MACE-MPA-0 (machine-learned potential) gives wurtzite ZnTe (P63mc) (+3% biaxial strain in the (11-20) plane, other dimensions held) an energy relative to the unstrained cell of 16.96 meV/atom and a mean in-plane stress, positive in tension of 2.825 GPa.
r2SCAN+rVV10 predicts that h-BN (uniaxial strain ∥ [11̄00]: +3.6%, transverse dimensions constant) has an energy relative to the unstrained cell of 30.81 meV/atom and a uniaxial stress, positive in tension of 30.78 GPa.
WC gives Ga₃PAs₂ (I4̄m2) (+1.2% (001) biaxial strain) an energy relative to the unstrained cell of 2.329 meV/atom and a mean in-plane stress, positive in tension of 1.384 GPa.
HSE06 predicts that Cu2HgGeS2Te2 (Fmm2) (+1.6% biaxial strain in the (010) plane) has an energy relative to the unstrained cell of 3.964 meV/atom and a mean in-plane stress, positive in tension of 1.593 GPa.